Compound  Case  Theory  Remark  Result
pseudomorphic Ir film on Ta(100)  -  r2SCAN+rVV10  this method missed its lab check on wetting  film growth energy per atom for ML 1 with unstrained bulk metal as the reference (negative sign = wetting) -1.33 eV; layer 2 addition energy per atom, relative to the equilibrium bulk metal 1.06 eV; layer 3 addition energy per atom, relative to the equilibrium bulk metal 0.37 eV; change in surface energy on adding the first monolayer, relative to the bulk metal -1.97 J/m²; first-layer binding energy per atom with respect to isolated gas-phase atoms (positive if bound) 8.91 eV; E_buried − E_overlayer per film atom, for the first monolayer under the top substrate layer 0.53 eV
amorphous InGaZnO4 with a low mass density of 5.53 g cm⁻³  Zn atom (bonded to 4 O; 2.16 Å from the defect) at an O vacancy (charge 0; the missing O was bonded to 1 In, 1 Ga and 1 Zn; nearest metals Zn at 2.2 Å, In at 2.2 Å, Ga at 2.6 Å, Zn at 3.2 Å and Zn at 3.3 Å)  r2SCAN  not checked against measurements; a learned potential made the glass; it may ionize in a larger cell; with the core hole its sign may differ  Zn 1s BE shift (initial state only) vs. mean Zn BE of the defect-free film 1.03 eV; ΔE_B(Zn 1s, initial state) with respect to the same site in the defect-free cell 0.75 eV